Computed values

- LiY6Ni2 (space group Immm), (101) surface, no spin: GGA-PBEsol surface energy σ 1.05 J m-2
- ZnMn2Te4 (space group Fd-3m): r²SCAN hyperbolic bandwidth 0.00 eV, C*$_{ab}$ 1, L* colour parameter 59, a* -1, CIELAB b* -1, lowest of the three principal plasma energies 2.35 eV